Simulation summary

C11H17N5O in No. 2 by r2SCAN+rVV10 => heat of formation -0.13 eV per atom
Co3Al in No. 221 by r2SCAN meta-GGA => heat of formation -0.16 eV per atom
Rb2Pu3S6 in No. 12 by r2SCAN+rVV10 => heat of formation -1.92 eV per atom
Ba6Mn5O16 in Cmce by r2SCAN+U => heat of formation -2.59 eV per atom
CaFe2Al3 in No. 63 by r2SCAN meta-GGA => heat of formation -0.22 eV per atom
Ba3Pt8Au in No. 160 by r2SCAN meta-GGA => heat of formation -0.65 eV per atom
ScCoZn11 in C2/m by r2SCAN meta-GGA => heat of formation -0.15 eV per atom
Hf2AlGe4 in No. 115 by r2SCAN meta-GGA => heat of formation -0.35 eV per atom
TiCrIr2B2 in No. 189 by r2SCAN meta-GGA => heat of formation -0.66 eV per atom
VPd3Au12 in No. 123 by r2SCAN meta-GGA => heat of formation -0.07 eV per atom
Ta4CoAl in No. 124 by r2SCAN meta-GGA => heat of formation -0.20 eV per atom
Ca4Pu3TiN8 in No. 166 by r2SCAN meta-GGA => heat of formation -1.45 eV per atom
Cu3(SeO3)2I2 in No. 12 by r2SCAN+U+rVV10 => heat of formation -0.69 eV per atom
Eu2As6O11 in No. 1 by r2SCAN meta-GGA => heat of formation -1.75 eV per atom
BaCaEuSb2 in No. 36 by r2SCAN+rVV10 => heat of formation -1.26 eV per atom
Na2TlBO3 in No. 59 by r2SCAN meta-GGA => heat of formation -1.91 eV per atom
Sc2Mn3Ge in No. 40 by r2SCAN meta-GGA => heat of formation -0.37 eV per atom
Fr2CuCrSe4 in No. 70 by r2SCAN+rVV10 => heat of formation -0.86 eV per atom
Ti2Co2RhIrAl2 in No. 115 by r2SCAN meta-GGA => heat of formation -0.87 eV per atom
Y4Ir3Au in No. 123 by r2SCAN meta-GGA => heat of formation -0.87 eV per atom
CaHfSe3 in No. 194 by r2SCAN+rVV10 => heat of formation -1.50 eV per atom
Bi25O38 in P1 by r2SCAN meta-GGA => heat of formation -1.25 eV per atom
Mg2PtAg in No. 225 by r2SCAN meta-GGA => heat of formation -0.58 eV per atom
La5Mg3 in No. 123 by r2SCAN meta-GGA => heat of formation -0.09 eV per atom
Ti4ZnInN2 in No. 187 by r2SCAN meta-GGA => heat of formation -1.18 eV per atom
C15H16O4 in No. 4 by r2SCAN+rVV10 => heat of formation -0.22 eV per atom
VAl13 in No. 12 by r2SCAN meta-GGA => heat of formation -0.03 eV per atom
La3SnO in P-1 by r2SCAN+rVV10 => heat of formation -1.62 eV per atom
KLiGeCl4 in No. 11 by r2SCAN+rVV10 => heat of formation -1.65 eV per atom
Cs2SrPa2O7 in No. 139 by r2SCAN meta-GGA => heat of formation -3.27 eV per atom
Ba4Sr3Ca2 in C2/m by r2SCAN meta-GGA => heat of formation 0.01 eV per atom
Ca2Pt2Cu in Immm by r2SCAN meta-GGA => heat of formation -0.83 eV per atom